ruthenium cobalt silicide RuCo4Si5 (space group Cmmm, #65) by PBEsol => net magnetic moment μ 0.2 μB per atom
Pt3Ni2Al (space group Cmmm), (010) surface, 11.6 Å film by HSE06 (remark: doubtful: the cells may be in different spin or electronic states, so their differences needn't come from the stated change) => net magnetic moment μ 0.5 μB per atom
Co-Pt-Ni compound Co2PtNi8 (space group C2/m, #12), (1 0 0) surface plane, 6.1-Å-thick slab by HSE06 (remark: doubtful: the cells may be in different spin or electronic states, so their differences needn't come from the stated change) => net magnetic moment μ 1.1 μB per atom
Ir-Co-Pt compound IrCo2Pt (space group R-3m, #166), (11-20) surface plane, 5.3-Å-thick slab by PBEsol+SOC => net magnetic moment μ 1.2 μB per atom
Fe2Co2Ni (space group I4mm), (100) surface, 7.4 Å film by PBEsol => net magnetic moment μ 1.9 μB per atom
NiCu, (001) film, about 8 Å thick ({10-11} on the underlying hexagonal axes) by r2SCAN => net magnetic moment μ 0.2 μB per atom
Cr-Co-Ru compound Cr12Co3Ru (space group Fm-3, #202) by r2SCAN => net magnetic moment μ 0.5 μB per atom
FePd3Cu (space group Cmcm), (001) surface, 3.9 Å film by PBEsol => net magnetic moment μ 0.9 μB per atom
praseodymium chromium oxide PrCrO4 (space group I4_1/amd, #141), (1 0 0) surface plane, 10.8-Å-thick slab by PBEsol => net magnetic moment μ 0.5 μB per atom
lithium terbium selenide LiTbSe2 (space group R-3m, #166) by HSE06 => net magnetic moment μ 1.5 μB per atom
double perovskite La2ZnRhO6 by SOGGA => net magnetic moment μ 0.1 μB per atom
Fe2Pt2Ni3 (space group C2/m), (100) surface, 12.2 Å film by r2SCAN => net magnetic moment μ 1.3 μB per atom